Compound  Space group  Method  Onset of direct absorption at 1 per μm [eV]  Calculated onset above band gap [eV]  Onset of direct absorption at 10 per μm [eV]  Direct absorption at 589 nm [per μm]  Efficiency of an ideal solar cell 0.5 μm thick by direct absorption [%]
wolframite-type MoZnO4  -  r2SCAN shifted to the HSE06 gap  3.64  0.08  4.15  0.00  0.7
C10H18Cl2O2  P21  r2SCAN+rVV10 shifted to the HSE06 gap  6.57  0.10  7.63  0.00  0.0
BiAlO3  P21/c  r2SCAN shifted to the HSE06 gap  4.55  0.40  4.81  0.00  0.0
C8H8Ag2N6O7S  Cc  r2SCAN+rVV10 shifted to the HSE06 gap  3.22  0.01  3.35  0.00  2.7
MnPb2O2Cl2  C2/m  r2SCAN+U+rVV10 shifted to the HSE06 gap  3.13  0.28  4.26  0.00  3.0
Rb4B9Se9  P-1  r2SCAN shifted to the HSE06 gap  3.52  0.34  3.94  0.00  1.3
SnScF7  P21  r2SCAN shifted to the HSE06 gap  7.63  0.20  7.86  0.00  0.0
FeMnSbO6  P42nm  r2SCAN+U shifted to the HSE06 gap  3.27  0.30  3.34  0.00  2.3
NiSeO3  C2/m  r2SCAN+U+rVV10 shifted to the HSE06 gap  4.15  0.05  4.76  0.00  0.0
C10H11N3O5  P-1  r2SCAN+rVV10 shifted to the HSE06 gap  3.33  0.07  3.96  0.00  2.0
monoclinic vaterite (CaCO3)  C2/c  r2SCAN shifted to the HSE06 gap  7.33  0.26  8.34  0.00  0.0
CeBiCl6  C2/m  r2SCAN+rVV10 shifted to the HSE06 gap  6.28  2.01  7.38  0.00  0.0
Mo2AgYO8  P-1  r2SCAN shifted to the HSE06 gap  3.39  0.30  3.80  0.00  1.5
Pu2NaRb3O9  P-3m1  r2SCAN shifted to the HSE06 gap  2.84  0.04  3.13  0.00  6.4
PoCl3F  C2/m  r2SCAN shifted to the HSE06 gap + SOC  3.35  0.09  3.53  0.00  2.0
PdC8O2N2H10I2  P-1  r2SCAN+rVV10 shifted to the HSE06 gap  3.68  0.24  3.74  0.00  0.6